{"compound": "zinc-blende SnTe", "method": "SevenNet-l3i5 (machine-learned potential)", "energy relative to the NiAs type structure [meV/atom]": 199.6}